First-principles data

[HSE06] baddeleyite (ZrO₂), complex formed by a Zr vacancy and an O vacancy, charge -1, spin 1/2, on the O site with 3 Zr at a mean 2.09 Å, about C1 symmetry, nucleus: O with 3 Zr at 2.06 to 2.17 Å, 2.6 Å from the atom with the most spin (remark: this charge is never the stable one): Fermi contact hyperfine coupling a_iso of ¹⁷O = -11.5 MHz, ¹⁷O anisotropic hfi parameter (A∥ − a)/2 = -7.64 MHz, eQV_zz/h at the ¹⁷O nucleus = 1.00 MHz, asymmetry of the EFG tensor = 0.71, ∫(ρ↑ − ρ↓) dV over the atom's Voronoi cell = 0.042 electrons, l = 0 projected spin population in the atom's PAW sphere = 0.002 electrons
[PBEsol on HSE06 geometries] monoclinic HfO₂ in No. 14, Cu at the Hf position, charge -2, spin 1/2, about C1 symmetry, nucleus: O with 1 Cu at 2.11 Å and 3 Hf at 2.12 to 2.22 Å, 2.11 Å from the atom with the most spin: Fermi contact hyperfine coupling a_iso of ¹⁷O = -40.9 MHz, ¹⁷O anisotropic hfi parameter (A∥ − a)/2 = -15.4 MHz, eQV_zz/h at the ¹⁷O nucleus = -1.79 MHz, ∫(ρ↑ − ρ↓) dV over the atom's Voronoi cell = 0.094 electrons